Relaxed structures from a DFT study of P on C's site next to vanadium (V, which isn't a vacancy) on Si's site in SiC (P63mc)

They can include metastable forms and reference structures, such as a clean host or a free molecule. Learned potentials proposed many of the starting structures, and made any amorphous part.

A periodic cell (C199PSi199V, charge +2), relaxed in r2SCAN:
400
Lattice="15.3893 0 0 -7.6947 13.3275 0 0 0 20.1545" pbc="T T T"
Si -0.001 0 -0.001
Si 3.076 0 -0.002
Si 6.155 0.001 -0.001
Si 9.233 0.001 -0.001
Si 12.312 0 -0.002
Si -1.539 2.666 -0.001
Si 1.538 2.666 -0.001
Si 4.617 2.665 -0.001
Si 10.772 2.665 -0.001
Si -3.078 5.332 0
Si -0.001 5.332 0
Si 3.076 5.332 0
Si 6.156 5.331 -0.001
Si 9.232 5.331 -0.001
Si -4.617 7.998 -0.001
Si -1.539 7.997 0
Si 1.538 7.997 0
Si 4.616 7.998 -0.001
Si 7.694 7.999 -0.002
Si -6.157 10.663 -0.001
Si -3.079 10.662 -0.001
Si -0.001 10.661 0
Si 3.078 10.662 -0.001
Si 6.156 10.663 -0.001
C -0.001 0 1.888
C 3.077 0 1.887
C 6.155 0.002 1.893
C 9.233 0.002 1.893
C 12.312 0 1.887
C -1.539 2.666 1.888
C 1.538 2.666 1.888
C 4.618 2.665 1.893
C 7.694 2.666 1.893
C 10.77 2.665 1.893
C -3.078 5.332 1.889
C -0.001 5.332 1.889
C 3.077 5.332 1.889
C 6.157 5.33 1.893
C 9.232 5.33 1.893
C -4.617 7.997 1.888
C -1.539 7.997 1.889
C 1.538 7.997 1.889
C 4.616 7.997 1.888
C 7.694 7.998 1.887
C -6.156 10.663 1.888
C -3.078 10.662 1.888
C -0.001 10.662 1.889
C 3.077 10.662 1.888
C 6.155 10.663 1.888
Si -0.001 1.776 2.515
Si 3.075 1.776 2.513
Si 6.157 1.778 2.517
Si 9.231 1.778 2.517
Si 12.314 1.776 2.513
Si -1.538 4.443 2.516
Si 1.537 4.443 2.516
Si 4.614 4.444 2.514
Si 7.694 4.441 2.517
Si 10.774 4.444 2.514
Si -3.078 7.109 2.516
Si -0.001 7.108 2.517
Si 3.077 7.109 2.516
Si 6.155 7.112 2.513
Si 9.233 7.112 2.513
Si -4.618 9.774 2.515
Si -1.54 9.773 2.516
Si 1.539 9.773 2.516
Si 4.617 9.774 2.515
Si 7.694 9.775 2.515
Si -6.157 12.439 2.515
Si -3.081 12.438 2.513
Si -0.001 12.437 2.514
Si 3.08 12.438 2.513
Si 6.156 12.439 2.515
C -0.001 1.776 4.412
C 3.074 1.775 4.411
C 6.158 1.779 4.432
C 9.23 1.779 4.432
C 12.314 1.775 4.411
C -1.539 4.443 4.414
C 1.538 4.443 4.414
C 4.615 4.444 4.414
C 7.694 4.44 4.432
C 10.773 4.444 4.414
C -3.078 7.109 4.414
C -0.001 7.108 4.414
C 3.077 7.109 4.414
C 6.156 7.113 4.411
C 9.233 7.113 4.411
C -4.619 9.775 4.412
C -1.54 9.774 4.414
C 1.539 9.774 4.414
C 4.618 9.775 4.412
C 7.694 9.775 4.413
C -6.157 12.439 4.413
C -3.082 12.438 4.411
C -0.001 12.438 4.414
C 3.081 12.438 4.411
C 6.156 12.439 4.413
Si -0.001 0 5.034
Si -1.536 2.666 5.031
Si 1.534 2.666 5.031
Si 4.604 2.666 5.02
Si 7.694 2.666 5.037
Si 10.784 2.666 5.02
Si -3.074 5.334 5.033
Si -0.001 5.332 5.034
Si 3.073 5.334 5.033
Si 6.149 5.342 5.02
Si 9.239 5.342 5.02
Si -4.615 8 5.031
Si -1.539 7.996 5.034
Si 1.537 7.996 5.034
Si 4.614 8 5.031
Si 7.694 8.002 5.031
Si -6.157 10.663 5.034
Si -3.08 10.659 5.031
Si -0.001 10.657 5.033
Si 3.079 10.659 5.031
Si 6.156 10.663 5.034
Si -4.622 13.325 5.031
Si -1.546 13.317 5.02
Si 1.545 13.317 5.02
Si 4.621 13.325 5.031
C -0.001 -0.001 6.925
C -1.534 2.663 6.923
C 1.533 2.663 6.923
C 4.594 2.659 6.915
C 10.794 2.659 6.915
C -3.076 5.333 6.926
C -0.001 5.331 6.926
C 3.075 5.333 6.926
C 6.15 5.355 6.915
C 9.238 5.355 6.915
C -4.617 8.003 6.923
C -1.539 7.997 6.926
C 1.538 7.997 6.926
C 4.616 8.003 6.923
C 7.694 8.001 6.925
C -6.158 10.663 6.925
C -3.083 10.659 6.923
C -0.001 10.66 6.926
C 3.082 10.659 6.923
C 6.156 10.663 6.925
C -4.621 13.326 6.925
C -1.557 13.312 6.915
C 1.556 13.312 6.915
C 4.62 13.326 6.925
C 7.694 2.666 7.039
Si 7.694 0.791 7.507
Si 6.07 3.603 7.507
Si 9.318 3.604 7.507
Si 1.533 0.888 7.555
Si 4.602 0.881 7.552
Si 10.786 0.881 7.552
Si 13.855 0.888 7.555
Si -0.001 3.556 7.553
Si 3.054 3.559 7.554
Si 12.334 3.559 7.554
Si -1.535 6.222 7.556
Si 1.534 6.222 7.556
Si 4.601 6.238 7.554
Si 7.694 6.236 7.552
Si 10.788 6.238 7.554
Si -3.077 8.885 7.553
Si -0.001 8.88 7.556
Si 3.076 8.885 7.553
Si 6.154 8.89 7.555
Si 9.234 8.89 7.555
Si -4.621 11.547 7.555
Si -1.547 11.528 7.554
Si 1.546 11.528 7.554
Si 4.62 11.547 7.555
Si 7.694 11.551 7.556
V 7.694 2.666 9.348
C 7.694 0.76 9.424
C -0.001 3.557 9.449
C 3.054 3.557 9.45
C 6.044 3.619 9.424
C 9.344 3.619 9.424
C 12.334 3.557 9.45
C 4.603 6.239 9.45
C 10.785 6.239 9.45
C -3.076 8.884 9.449
C 3.075 8.884 9.449
C -1.549 11.53 9.45
C 1.548 11.53 9.45
C 1.535 0.888 9.452
C 4.61 0.885 9.451
C 10.779 0.885 9.451
C 13.853 0.888 9.452
C -1.537 6.221 9.452
C 1.536 6.221 9.452
C 7.694 6.228 9.451
C -0.001 8.882 9.452
C 6.154 8.889 9.452
C 9.234 8.889 9.452
C -4.62 11.548 9.452
C 4.618 11.548 9.452
C 7.694 11.551 9.453
Si -1.524 2.663 10.079
Si 1.523 2.663 10.079
Si 4.562 2.651 10.083
Si 10.826 2.651 10.083
Si -3.069 5.337 10.079
Si -0.001 5.333 10.077
Si 3.068 5.337 10.079
Si 6.141 5.386 10.083
Si 9.248 5.386 10.083
Si -4.612 8.012 10.079
Si -1.538 7.996 10.077
Si 1.537 7.996 10.077
Si 4.611 8.012 10.079
Si 7.694 8.015 10.078
Si -3.089 10.65 10.079
Si -0.001 10.652 10.079
Si 3.088 10.65 10.079
Si 6.158 10.664 10.079
Si 9.23 10.664 10.079
Si -4.633 13.319 10.078
Si -1.579 13.288 10.083
Si 1.578 13.288 10.083
Si 4.632 13.319 10.078
Si 7.694 13.325 10.079
P 7.694 2.666 11.691
C -0.001 0 11.967
C -1.524 2.667 11.966
C 1.523 2.667 11.966
C 4.563 2.668 11.966
C 10.825 2.668 11.966
C -3.074 5.334 11.966
C -0.001 5.333 11.965
C 3.073 5.334 11.966
C 6.126 5.376 11.966
C 9.262 5.376 11.966
C -4.608 8.01 11.966
C -1.538 7.996 11.965
C 1.537 7.996 11.965
C 4.607 8.01 11.966
C 7.694 8.005 11.967
C -3.085 10.648 11.966
C 3.084 10.648 11.966
C -6.157 10.663 11.967
C -0.001 10.657 11.966
C 6.156 10.663 11.967
C -4.624 13.324 11.967
C -1.564 13.281 11.966
C 1.563 13.281 11.966
C 4.623 13.324 11.967
Si 5.989 1.681 12.636
Si 9.4 1.681 12.636
Si -0.001 1.775 12.604
Si 3.034 1.772 12.604
Si 12.354 1.772 12.604
Si -1.533 4.445 12.601
Si 1.532 4.445 12.601
Si 4.6 4.452 12.608
Si 10.788 4.452 12.608
Si 7.694 4.635 12.636
Si -3.074 7.113 12.601
Si -0.001 7.108 12.6
Si 3.073 7.113 12.601
Si 6.138 7.148 12.604
Si 9.25 7.148 12.604
Si -4.62 9.775 12.604
Si -1.541 9.768 12.601
Si 1.54 9.768 12.601
Si 4.618 9.775 12.604
Si 7.694 9.782 12.602
Si -6.163 12.435 12.602
Si -3.104 12.405 12.604
Si -0.001 12.421 12.608
Si 3.103 12.405 12.604
Si 6.162 12.435 12.602
C -0.001 1.777 14.496
C 3.071 1.776 14.495
C 6.141 1.769 14.497
C 9.248 1.769 14.497
C 12.317 1.776 14.495
C -1.539 4.443 14.494
C 1.538 4.443 14.494
C 4.615 4.443 14.496
C 10.773 4.443 14.496
C 7.694 4.46 14.497
C -3.078 7.109 14.494
C -0.001 7.108 14.493
C 3.077 7.109 14.494
C 6.153 7.114 14.495
C 9.235 7.114 14.495
C -4.618 9.774 14.496
C -1.54 9.773 14.494
C 1.539 9.773 14.494
C 4.617 9.774 14.496
C 7.694 9.776 14.495
C -6.158 12.439 14.495
C -3.083 12.434 14.495
C -0.001 12.439 14.496
C 3.081 12.434 14.495
C 6.157 12.439 14.495
Si -0.001 0 15.122
Si -1.535 2.668 15.123
Si 1.533 2.668 15.123
Si 4.601 2.67 15.129
Si 7.694 2.666 15.097
Si 10.787 2.67 15.129
Si -3.073 5.334 15.121
Si -0.001 5.333 15.12
Si 3.072 5.334 15.121
Si 6.145 5.342 15.129
Si 9.244 5.342 15.129
Si -4.613 8 15.123
Si -1.538 7.996 15.12
Si 1.537 7.996 15.12
Si 4.612 8 15.123
Si 7.694 8.003 15.122
Si -6.157 10.663 15.122
Si -3.079 10.657 15.123
Si -0.001 10.656 15.121
Si 3.078 10.657 15.123
Si 6.156 10.663 15.122
Si -4.622 13.325 15.122
Si -1.544 13.313 15.129
Si 1.543 13.313 15.129
Si 4.621 13.325 15.122
C -0.001 0 17.007
C 3.077 0 17.007
C 6.154 -0.001 17.009
C 9.234 -0.001 17.009
C 12.311 0 17.007
C -1.539 2.666 17.008
C 1.538 2.666 17.008
C 4.614 2.666 17.009
C 7.694 2.666 16.988
C 10.774 2.666 17.009
C -3.078 5.332 17.007
C -0.001 5.332 17.006
C 3.077 5.332 17.007
C 6.154 5.333 17.009
C 9.234 5.333 17.009
C -4.617 7.997 17.008
C -1.539 7.997 17.006
C 1.538 7.997 17.006
C 4.616 7.997 17.008
C 7.694 7.998 17.007
C -6.156 10.662 17.007
C -3.078 10.662 17.008
C -0.001 10.662 17.007
C 3.077 10.662 17.008
C 6.155 10.662 17.007
Si 1.537 0.889 17.638
Si 4.614 0.888 17.639
Si 7.694 0.889 17.634
Si 10.774 0.888 17.639
Si 13.851 0.889 17.638
Si -0.001 3.556 17.639
Si 3.075 3.556 17.641
Si 6.155 3.554 17.634
Si 9.233 3.554 17.634
Si 12.314 3.556 17.641
Si -1.538 6.221 17.638
Si 1.537 6.221 17.638
Si 4.614 6.222 17.641
Si 7.694 6.223 17.639
Si 10.775 6.222 17.641
Si -3.077 8.885 17.639
Si -0.001 8.884 17.638
Si 3.076 8.885 17.639
Si 6.155 8.886 17.638
Si 9.234 8.886 17.638
Si -4.618 11.55 17.638
Si -1.54 11.548 17.641
Si 1.538 11.548 17.641
Si 4.617 11.55 17.638
Si 7.694 11.551 17.638
C 1.538 0.889 19.532
C 4.616 0.889 19.533
C 7.694 0.891 19.53
C 10.772 0.889 19.533
C 13.85 0.889 19.532
C -0.001 3.555 19.532
C 3.078 3.554 19.534
C 6.157 3.553 19.53
C 9.232 3.553 19.53
C 12.31 3.554 19.534
C -1.539 6.22 19.532
C 1.538 6.22 19.532
C 4.617 6.219 19.534
C 7.694 6.22 19.533
C 10.772 6.219 19.534
C -3.078 8.885 19.532
C -0.001 8.885 19.532
C 3.077 8.885 19.532
C 6.155 8.885 19.532
C 9.233 8.885 19.532
C -4.617 11.551 19.532
C -1.539 11.552 19.534
C 1.538 11.552 19.534
C 4.616 11.551 19.532
C 7.694 11.551 19.532
Si 7.694 2.666 20.152

A periodic cell (C199PSi199V, charge +1, net moment 1 μB), relaxed in r2SCAN:
400
Lattice="15.3893 0 0 -7.6947 13.3275 0 0 0 20.1545" pbc="T T T"
Si 0 0 -0.001
Si 3.076 0 -0.001
Si 6.155 0.001 0.001
Si 9.234 0.001 0
Si -1.538 2.666 -0.001
Si 1.538 2.666 0
Si 4.617 2.665 0.001
Si 7.694 2.666 0
Si 10.772 2.665 0
Si -3.077 5.332 0.001
Si 0 5.332 0
Si 3.076 5.332 0.001
Si 6.156 5.331 0.001
Si 9.232 5.331 0.001
Si -4.617 7.997 0
Si -1.539 7.997 0
Si 1.538 7.997 0
Si 4.616 7.997 0
Si 7.694 7.998 -0.001
Si -6.156 10.662 -0.001
Si -3.078 10.661 0
Si 0 10.661 0.001
Si 3.078 10.661 -0.001
Si 6.156 10.662 -0.001
C 0 0 1.887
C 3.077 0 1.886
C 6.156 0.002 1.892
C 9.234 0.002 1.891
C 12.313 -0.001 1.885
C -1.538 2.666 1.887
C 1.539 2.666 1.888
C 4.619 2.665 1.892
C 7.695 2.666 1.892
C 10.771 2.665 1.891
C -3.077 5.331 1.889
C 0 5.331 1.889
C 3.077 5.331 1.889
C 6.157 5.33 1.892
C 9.232 5.33 1.892
C -4.616 7.997 1.887
C -1.539 7.996 1.889
C 1.539 7.996 1.889
C 4.616 7.997 1.888
C 7.694 7.998 1.886
C -6.156 10.662 1.887
C -3.078 10.661 1.887
C 0 10.661 1.889
C 3.078 10.661 1.887
C 6.156 10.662 1.887
Si 0 1.776 2.516
Si 3.076 1.775 2.514
Si 6.159 1.779 2.522
Si 9.231 1.778 2.522
Si 12.314 1.775 2.513
Si -1.538 4.442 2.518
Si 1.538 4.443 2.518
Si 4.615 4.444 2.517
Si 7.695 4.439 2.522
Si 10.775 4.444 2.516
Si -3.078 7.109 2.518
Si 0 7.108 2.519
Si 3.077 7.109 2.518
Si 6.156 7.111 2.514
Si 9.233 7.111 2.514
Si -4.617 9.774 2.516
Si -1.539 9.773 2.518
Si 1.539 9.773 2.518
Si 4.618 9.774 2.516
Si 7.695 9.775 2.517
Si -6.157 12.439 2.517
Si -3.08 12.438 2.514
Si 0 12.437 2.516
Si 3.081 12.438 2.513
Si 6.157 12.438 2.516
C 0.001 1.775 4.411
C 3.075 1.774 4.409
C 6.16 1.779 4.43
C 9.232 1.778 4.429
C 12.317 1.773 4.406
C -1.538 4.442 4.414
C 1.539 4.442 4.414
C 4.616 4.443 4.413
C 7.695 4.438 4.43
C 10.774 4.443 4.411
C -3.078 7.108 4.414
C 0 7.108 4.414
C 3.078 7.108 4.414
C 6.157 7.112 4.409
C 9.233 7.113 4.408
C -4.618 9.774 4.411
C -1.539 9.773 4.414
C 1.54 9.773 4.414
C 4.619 9.774 4.411
C 7.695 9.775 4.413
C -6.156 12.438 4.413
C -3.082 12.437 4.408
C 0 12.437 4.411
C 3.084 12.436 4.406
C 6.158 12.438 4.412
Si 0 -0.001 5.035
Si -1.536 2.664 5.032
Si 1.536 2.665 5.033
Si 4.607 2.664 5.024
Si 10.786 2.663 5.023
Si -3.075 5.332 5.035
Si 0 5.331 5.036
Si 3.075 5.333 5.035
Si 6.152 5.34 5.024
Si 9.239 5.341 5.024
Si -4.616 7.999 5.033
Si -1.539 7.996 5.036
Si 1.538 7.997 5.036
Si 4.616 7.999 5.033
Si 7.695 8 5.033
Si -6.156 10.662 5.035
Si -3.08 10.66 5.033
Si 0 10.659 5.035
Si 3.081 10.66 5.032
Si 6.157 10.662 5.035
Si -4.619 13.325 5.033
Si -1.545 13.318 5.024
Si 1.547 13.317 5.023
Si 4.621 13.325 5.032
Si 7.697 2.664 5.06
C -1.533 2.663 6.922
C 1.534 2.663 6.922
C 4.596 2.659 6.913
C 10.798 2.658 6.903
C -3.076 5.332 6.926
C 0 5.331 6.926
C 3.076 5.332 6.927
C 6.151 5.352 6.913
C 9.24 5.353 6.908
C -4.616 8.002 6.922
C -1.539 7.997 6.926
C 1.539 7.997 6.926
C 4.617 8.002 6.922
C 7.695 7.999 6.925
C -6.157 10.663 6.925
C -3.082 10.659 6.922
C 0 10.66 6.926
C 3.083 10.658 6.922
C 6.157 10.662 6.925
C -7.694 13.326 6.925
C -4.619 13.326 6.925
C -1.555 13.311 6.908
C 1.559 13.309 6.903
C 4.621 13.325 6.923
C 7.702 2.661 7.029
Si 7.699 0.792 7.528
Si 10.78 0.884 7.549
Si 6.085 3.595 7.511
Si 9.319 3.599 7.528
Si 1.536 0.887 7.555
Si 4.611 0.882 7.551
Si 13.854 0.887 7.555
Si 0 3.554 7.554
Si 3.059 3.556 7.556
Si 12.329 3.554 7.554
Si -1.537 6.221 7.556
Si 1.535 6.222 7.557
Si 4.605 6.235 7.556
Si 7.698 6.228 7.551
Si 10.783 6.234 7.555
Si -3.078 8.885 7.554
Si 0 8.883 7.556
Si 3.077 8.885 7.554
Si 6.155 8.888 7.555
Si 9.235 8.888 7.555
Si -4.619 11.548 7.555
Si -1.546 11.535 7.555
Si 1.547 11.535 7.554
Si 4.619 11.548 7.555
Si 7.695 11.55 7.556
C 7.698 0.724 9.39
C 10.775 0.887 9.449
V 7.646 2.693 9.429
C -0.002 3.557 9.449
C 6.001 3.643 9.417
C 9.378 3.633 9.39
C -3.076 8.884 9.449
C 3.075 8.885 9.449
C 1.536 0.888 9.453
C 4.614 0.885 9.451
C 13.853 0.888 9.452
C 3.046 3.555 9.451
C 12.339 3.554 9.45
C -1.537 6.222 9.452
C 1.535 6.222 9.452
C 4.599 6.247 9.451
C 7.696 6.224 9.451
C 10.787 6.244 9.451
C -0.001 8.882 9.452
C 6.155 8.888 9.453
C 9.234 8.888 9.452
C -4.619 11.548 9.452
C -1.553 11.526 9.451
C 1.552 11.527 9.45
C 4.619 11.549 9.452
C 7.694 11.551 9.453
Si -1.527 2.664 10.076
Si 1.52 2.663 10.077
Si 4.561 2.655 10.08
Si 10.809 2.665 10.073
Si -3.072 5.334 10.074
Si -0.001 5.333 10.075
Si 3.069 5.336 10.076
Si 6.137 5.385 10.08
Si 9.254 5.36 10.074
Si -4.611 8.009 10.076
Si -1.539 7.996 10.075
Si 1.537 7.997 10.075
Si 4.609 8.014 10.077
Si 7.696 8.007 10.076
Si -3.086 10.651 10.076
Si 0 10.655 10.074
Si 3.085 10.652 10.076
Si 6.157 10.664 10.077
Si 9.231 10.664 10.077
Si -4.626 13.321 10.076
Si -1.554 13.295 10.074
Si 1.558 13.296 10.073
Si 4.623 13.324 10.075
Si 7.694 13.325 10.077
P 7.685 2.671 11.735
C -0.001 0 11.967
C -1.524 2.667 11.966
C 1.521 2.667 11.966
C 4.559 2.667 11.969
C 10.826 2.667 11.966
C -3.075 5.334 11.965
C -0.001 5.333 11.965
C 3.073 5.334 11.966
C 6.126 5.38 11.969
C 9.262 5.379 11.967
C -4.608 8.011 11.966
C -1.538 7.996 11.965
C 1.537 7.996 11.965
C 4.606 8.012 11.966
C 7.694 8.005 11.968
C -3.086 10.647 11.966
C 3.084 10.648 11.966
C -6.157 10.663 11.967
C -0.001 10.658 11.965
C 6.155 10.663 11.967
C -4.624 13.324 11.968
C -1.566 13.279 11.967
C 1.564 13.281 11.966
C 4.622 13.324 11.967
Si 5.986 1.678 12.643
Si 9.4 1.681 12.636
Si -0.002 1.775 12.602
Si 3.035 1.773 12.603
Si 12.35 1.774 12.601
Si -1.535 4.444 12.598
Si 1.532 4.444 12.599
Si 10.784 4.45 12.605
Si 4.602 4.451 12.607
Si 7.696 4.639 12.643
Si -3.075 7.112 12.598
Si -0.001 7.109 12.597
Si 3.073 7.113 12.599
Si 6.137 7.147 12.603
Si 9.251 7.145 12.601
Si -4.619 9.775 12.601
Si -1.541 9.769 12.598
Si 1.539 9.77 12.598
Si 4.617 9.776 12.602
Si 7.694 9.781 12.599
Si -6.162 12.436 12.599
Si -3.101 12.406 12.601
Si -0.001 12.426 12.605
Si 3.099 12.407 12.601
Si 6.16 12.437 12.599
C -0.001 1.776 14.496
C 3.069 1.776 14.496
C 6.135 1.767 14.507
C 9.248 1.769 14.502
C 12.317 1.776 14.495
C -1.539 4.443 14.493
C 1.537 4.443 14.494
C 4.615 4.443 14.498
C 10.772 4.444 14.498
C 7.693 4.466 14.507
C -3.078 7.109 14.493
C -0.001 7.109 14.492
C 3.077 7.109 14.494
C 6.152 7.116 14.496
C 9.235 7.116 14.495
C -4.618 9.775 14.496
C -1.54 9.773 14.493
C 1.539 9.774 14.493
C 4.617 9.775 14.496
C 7.694 9.776 14.494
C -6.158 12.439 14.494
C -3.084 12.434 14.495
C -0.001 12.439 14.498
C 3.081 12.434 14.495
C 6.156 12.439 14.494
Si -0.001 0 15.12
Si -1.536 2.667 15.122
Si 1.533 2.667 15.122
Si 4.6 2.669 15.131
Si 7.692 2.667 15.097
Si 10.786 2.669 15.128
Si -3.075 5.334 15.12
Si -0.001 5.333 15.118
Si 3.073 5.334 15.12
Si 6.145 5.344 15.131
Si 9.243 5.344 15.13
Si -4.614 8 15.122
Si -1.539 7.996 15.118
Si 1.537 7.997 15.118
Si 4.612 8.001 15.122
Si 7.694 8.003 15.121
Si -6.157 10.663 15.12
Si -3.08 10.658 15.122
Si -0.001 10.658 15.12
Si 3.078 10.659 15.122
Si 6.155 10.663 15.12
Si -4.622 13.325 15.121
Si -1.545 13.313 15.13
Si 1.542 13.314 15.128
Si 4.62 13.326 15.121
C -0.001 0 17.007
C 3.077 0 17.007
C 12.311 0 17.007
C -1.539 2.667 17.008
C 1.537 2.667 17.009
C 4.613 2.667 17.012
C 7.694 2.666 16.99
C 10.774 2.666 17.01
C -3.078 5.332 17.007
C -0.001 5.332 17.006
C 3.076 5.332 17.008
C 6.153 5.334 17.012
C 9.235 5.334 17.011
C -4.616 7.997 17.008
C -1.539 7.997 17.006
C 1.538 7.997 17.006
C 4.615 7.997 17.009
C 7.694 7.998 17.007
C -6.156 10.662 17.007
C -3.078 10.661 17.008
C -0.001 10.662 17.007
C 3.077 10.662 17.008
C 6.155 10.663 17.007
C -1.541 13.325 17.011
C 1.539 13.326 17.01
Si 1.537 0.889 17.638
Si 4.614 0.888 17.64
Si 7.694 0.889 17.635
Si 10.774 0.888 17.639
Si 13.851 0.889 17.638
Si -0.001 3.556 17.639
Si 3.074 3.556 17.642
Si 6.155 3.555 17.635
Si 9.233 3.554 17.635
Si 12.313 3.556 17.64
Si -1.539 6.221 17.638
Si 1.537 6.221 17.638
Si 4.613 6.222 17.642
Si 7.694 6.223 17.64
Si 10.775 6.222 17.641
Si -3.077 8.885 17.639
Si -0.001 8.884 17.638
Si 3.076 8.885 17.639
Si 6.154 8.886 17.638
Si 9.234 8.886 17.638
Si -4.618 11.55 17.638
Si -1.54 11.548 17.641
Si 1.538 11.548 17.64
Si 4.617 11.55 17.638
Si 7.694 11.551 17.637
C 1.538 0.889 19.531
C 4.616 0.889 19.533
C 7.694 0.89 19.53
C 10.772 0.889 19.532
C 13.85 0.889 19.531
C 0 3.555 19.532
C 3.078 3.555 19.535
C 6.157 3.553 19.531
C 9.232 3.553 19.53
C 12.311 3.554 19.534
C -1.539 6.22 19.532
C 1.538 6.22 19.532
C 4.616 6.219 19.535
C 7.694 6.22 19.533
C 10.772 6.219 19.534
C -3.078 8.885 19.532
C 0 8.885 19.532
C 3.077 8.885 19.532
C 6.155 8.885 19.531
C 9.234 8.885 19.531
C -4.617 11.55 19.531
C -1.539 11.551 19.534
C 1.538 11.551 19.534
C 4.616 11.55 19.531
C 7.694 11.551 19.531
Si 12.313 -0.001 20.152
